[PBE] hexagonal Rh3PrC2 (No. 191): mean atomic volume = 13 A^3/atom